First-principles data

gaseous GeHF3, name: trifluorogermane by ωB97M-V//ωB97X-D3(BJ) => contribution of germanium 4p atomic orbitals to the molecular orbital holding the excess electron in the relaxed anion 37 %, contribution of germanium 4s atomic orbitals to the molecular orbital holding the excess electron in the relaxed anion 26 %, contribution of fluorine 2p atomic orbitals to the molecular orbital holding the excess electron in the relaxed anion 26 %, contribution of hydrogen 1s atomic orbitals to the molecular orbital holding the excess electron in the relaxed anion 6 %, share of the attached electron's orbital in the relaxed anion not accounted for by the isolated atoms' occupied shells 4 %, RMS radius of the excess-electron orbital in the relaxed anion 1.7 angstrom
gaseous GeCl(NMe2), name: chloro(dimethylamido)germanium by ωB97M-V//ωB97X-D3(BJ) => contribution of germanium 4p atomic orbitals to the molecular orbital holding the excess electron in the relaxed anion 91 %, contribution of chlorine 3p atomic orbitals to the molecular orbital holding the excess electron in the relaxed anion 6 %, RMS radius of the excess-electron orbital in the relaxed anion 2.0 angstrom